First-principles data

Q: What does RPBE give for a single Ag adatom on Os(0001) (remark: the same calculation in r2SCAN+rVV10 missed its lab check on metal adatoms)?
A: The adsorption energy from the free atom (negative if bound) is -2.250 eV.

Task: estimate the GGA-PBEsol result for a single Co atom adsorbed on Cu(110) at a biaxial strain of −1.5% (remark: the same calculation in r2SCAN+rVV10 missed its lab check on metal adatoms).
Answer: adsorption energy from the free atom (negative if bound) -4.120 eV

Q: What does RPBE give for a single Co adatom on Ag(111) under 1.5% of biaxial tension (remark: the same calculation in r2SCAN+rVV10 missed its lab check on metal adatoms)?
A: The adsorption energy from the free atom (negative if bound) is -1.894 eV.

Q: What does GGA-PBEsol give for a single Ti atom adsorbed on the Ta(110) surface at a biaxial tensile strain of 1.5% (remark: the same calculation in r2SCAN+rVV10 missed its lab check on metal adatoms; functionals disagree on its spin)?
A: The adsorption energy from the free atom (negative if bound) is -5.397 eV.